Calculated properties

r²SCAN run on a Ge dangling bond (backed by three O) with added OH near the interface of nitrided GeO2 on Ge(001), 5.1 Å into the amorphous GeO2 from interface 1 (remark: one site in one model; shallow levels aren't counted; a lower structure may be missing) finished: defect charge stable across the Ge bandgap = 0.00 e